Computed values

We ran r²SCAN on Cu₃Ag (C2/m) and found that its mean atoms-in-molecules (AIM) charge on Cu is 0.03 e and its mean atoms-in-molecules (AIM) charge on Ag is -0.08 e. When Sc7Sb2Te2 (Imm2) is calculated with r²SCAN, the logarithmic volume derivative of the magnetic moment is 1.55 and the bulk modulus (K) is 72.6 GPa.